DFT results

3-hexyne adsorbed on bare Mo(110), coverage 0.89 per nm², intact / r²SCAN+rVV10 / shortest bond from adsorbate C to surface Mo 2.14 Å / largest change in C-C bond length on adsorption 0.206 Å / largest change in C-H bond length on adsorption 0.025 Å